Rb2KPu3O12 (space group R-3m) by r²SCAN+U → energy of formation -2.31 eV/atom
CaLa3Zn2 (space group Pmc21) by DFT-r2SCAN → energy of formation -0.22 eV/atom
Cs2NaSnSb2 (space group Ibam, #72) by r²SCAN+rVV10 → energy of formation -0.54 eV/atom
Ba2PdZn3Ga4 (space group P-4m2, #115) by DFT-r2SCAN → energy of formation -0.45 eV/atom